First-principles data

With PBEsol on HSE06 geometries, we obtain for the vacancy–Te complex (v_{Ga}–Te_{P}) in zinc-blende gallium phosphide in F-43m, no. 216 (charge +1, spin 3/2, about C3v symmetry, nucleus: Te with 3 Ga at 2.68 Å, part of the defect, 3.52 Å from the atom with the most spin) (remark: the ground state is unsure; not a gapped ground state in this method; the isotropic part lacks core polarization; in a test radical the isotropic part was over 25% off the all-electron value) an A_iso(¹²⁵Te) of -573 MHz and an anisotropic ¹²⁵Te hyperfine constant b (A∥ = a + 2b) of -50.1 MHz. Calculations on the Zn–Zn complex (Zn_{Ga}–Zn_{Ga}) in wurtzite gallium nitride in P63mc, no. 186 (charge 0, spin 1, about Cs symmetry, nucleus: N with 3 Ga at 1.92 to 1.94 Å and 1 Zn at 2.02 Å, 3.21 Å from the atom with the most spin, mean of 2 alike) with r2SCAN on HSE06 geometries (remark: probably depends on the cell's size) yield a Voronoi spin population of the atom of 0.140 electrons. Calculations on an antipolar Pbca HfO2 (100) slab in vacuum (6 cation layers) (indexed with a = 10.0 Å, b = 5.2 Å, c = 5.0 Å, clean slab biaxially strained by -3%) with r2SCAN+rVV10 (remark: not checked against measurements; it may have no barrier to the lower form; only metastable; the k-mesh can miss a band edge) yield a surface ionization potential on the side where the vacuum level lies higher of 7.76 eV, an ionization potential (IP) at the face with the lower vacuum level of 7.71 eV, an electron affinity χ on the side with the higher vacuum level of 3.60 eV and an electron affinity of the surface with the lower vacuum level of 3.55 eV. Calculations on interstitial Be at the P core of the 30° Shockley partial in InP in F-43m (Burgers vector 1/6⟨112⟩, line along ⟨110⟩, glide plane (111), core structure: glide set, with its core atoms paired along the line, one defect per 16.7 Å of line) with r2SCAN meta-GGA yield a shortest interatomic distance from Be in the bulk crystal (charge state +2) of 2.22 Å and a Löwdin charge of Be in the bulk, charge state +2 of 1.46 e. With LAK ΔSCF on r2SCAN geometries, we obtain for an In atom (neighbours O at 2.02, 2.08, 2.23 and 2.24 Å; H at 1.79 Å; nearest metal Ga at 2.89 Å; 1.79 Å from the defect) at an O vacancy holding two H (charge +2; as one H on metal and a hydroxyl; the missing O was bonded to 3 In and 1 Ga; nearest metals In at 2.0 Å, In at 2.2 Å, Ga at 2.4 Å, In at 2.8 Å and In at 3.8 Å) in amorphous In-Ga mixed oxide with a molar In-to-Ga ratio of 1:1 (remark: not checked against measurements; a learned potential made the glass; without the cell's charged background, about 0.2 eV higher per unit of positive charge) an In 3d core-level binding energy shift relative to the In average in the defect-free film of 0.26 eV. With ωB97X-D3(BJ), we obtain for the transition state of the gas-phase ligand exchange WO2Cl2 + GeH4 → WH(O)2Cl + GeH3Cl (singlet path) a length of the forming Ge–Cl bond of 2.50 Å and a Mayer bond order of the developing germanium–chlorine bond of 0.49. With r2SCAN ΔSCF on r2SCAN+rVV10 geometries, we obtain for a Si atom (bonded to 3 H, and to 2 Ti of the surface) of intact adsorbed SiH3 on pristine TiN (100) facet (adsorption density 0.86 nm⁻²) (remark: not checked against measurements) a shift in Si 2p3/2 core ionisation energy (binding energy plus adsorbate-free surface work function) relative to silicon attached to 4 H in SiH4 gas of -4.59 eV, a silicon 2p3/2 chemical shift (initial-state part, relative to silicon bonded to 4 H in SiH4 vapour, after adding the work function of the surface without adsorbates) of -1.47 eV and a final-state (FS) term of the Si 2p3/2 CLS (ref. Si bound to 4 H in SiH4 gas, adsorbate-free surface WF added) of -3.12 eV. With r2SCAN meta-GGA, we obtain for an O atom (bonded to 2 In and 2 Zn; 3.90 Å from the defect) at interstitial H (charge +1; as a hydroxyl; nearest metals Zn at 2.5 Å, Zn at 2.5 Å, In at 2.6 Å, Zn at 2.9 Å and Zn at 2.9 Å) in amorphous In-Zn mixed oxide with a molar In-to-Zn ratio of 1:1 (remark: not checked against measurements; a learned potential made the glass; without the cell's charged background, about 0.2 eV higher per unit of positive charge; with the core hole its sign may differ) an O 1s BE shift (initial state only) vs. mean O BE of the defect-free film of 0.39 eV and a ΔE_B(O 1s, initial state) with respect to the same site in the defect-free cell of 0.00 eV. With DD-PBE0 on HSE06 geometries, we obtain for the Zr–Ca complex (Zr_{Al}–Ca_{Al}) in sapphire (alumina) (charge -1, spin 1/2, about C3 symmetry, nucleus: O with 4 Al at 1.86 to 1.98 Å, 3.42 Å from the atom with the most spin, mean of 3 alike) a Fermi contact hyperfine coupling a_iso of ¹⁷O of -4.00 MHz, an A_dip(¹⁷O) (A∥ = A_iso + 2A_dip) of -0.71 MHz, a ¹⁷O quadrupole coupling constant of 2.25 MHz and a Voronoi spin population of the atom of 0.011 electrons. Calculations on the aqueous cleavage of the Si-O bond of Si(OH)3-OGe(OH)3 (a cluster model of SiGe's oxide) by HF with HCl (extra explicit H2O: 3, etchant: 1 mol/L, preassociated, mechanism: associative) with LC-ωPBE-D3(BJ)/SMD//B3LYP-D4 (remark: this method missed its lab check) yield a Gibbs free energy of the reactant complex relative to the separated reactants at 25 °C of 9.9 kJ mol⁻¹, a Gibbs free energy of the first transition state (Si-F bond formation) relative to the separated reactants at 25 °C of 59.6 kJ mol⁻¹, a ΔG(INT1, adduct) at 25 °C relative to separated reactants of 27.6 kJ mol⁻¹, a G(TS2) − G(separated reactants) for H transfer at 25 °C of 29.8 kJ mol⁻¹, a free energy of intermediate 2 (an adduct) with respect to the isolated reactants at 25 °C of 14.7 kJ mol⁻¹ and a ΔG(TS3, Si–O cleavage) vs. separated reactants at 25 °C of 25.3 kJ mol⁻¹. With rev-vdW-DF2//r2SCAN+rVV10, we obtain for the reaction Si(OCH3)2* + CH3OH(g) → Si(OCH3)3* + H* (on O) at a top Si atom (originally bonded to 4 O) on a-SiO2 with 1.4 free OH/nm² (1.45 nm^2 surface supercell) (remark: not checked against measurements; a state may be metastable; another Si also takes a fifth neighbour, which the equation doesn't show; one patch of a glass that a learned potential made; the site is in a strained three-membered ring; the surface is metastable, as it has a lower form) a reaction energy ΔE for taking up the ligand of -0.93 eV. Calculations on the N–La complex (N_{O}–La_{Zr}) in monoclinic zirconia (charge +1, spin 1/2, on the O site with 3 Zr at a mean 2.09 Å, about C1 symmetry, nucleus: La with 6 O at 2.24 to 2.44 Å and 1 N at 2.94 Å, part of the defect, 2.94 Å from the atom with the most spin) with DD-PBE0 on HSE06 geometries yield a Voronoi spin population of the atom of 0.001 electrons.